{"compound": "bare (100)-oriented silicon surface with asymmetric dimers in a primitive (2×2) pattern", "system": "surface Si atom (bonded to 3 Si, and to Br of the adsorbate; 0.3 Å below the adsorbate-free surface's top heavy atom; one of 2 alike) beside reacted Br2 (split into 2 × Br (on Si)), 0.85 nm⁻² coverage", "method": "r2SCAN ΔSCF on r2SCAN+rVV10 geometries", "remark": "its lab check passed, but had no case like this; other products may be lower", "core-level Si 2p3/2 binding energy (from the vacuum level of the adsorbate-free surface, calibrated to one measured line) [eV]": 104.95, "core-level Si 2p3/2 binding-energy shift (relative to the substrate's own line) [eV]": 0.70, "initial-state part of the Si 2p3/2 shift (relative to the substrate's own line) [eV]": 0.54, "final-state (screening) part of the Si 2p3/2 shift (relative to the substrate's own line) [eV]": 0.16}